{"formula": "As_Ga defect close to the pseudomorphic In₀.₅Ga₀.₅As-on-InP(001) interface", "case": "2.3 Å into the In₀.₅Ga₀.₅As from interface 1, site bonded to 4 As", "xc": "HISS", "remark": "one site in one model; shallow levels aren't counted", "stable charge with the Fermi level at the VBM of In0.5Ga0.5As [e]": 2, "stable charge with the Fermi level at the CBM of In0.5Ga0.5As [e]": 0.00}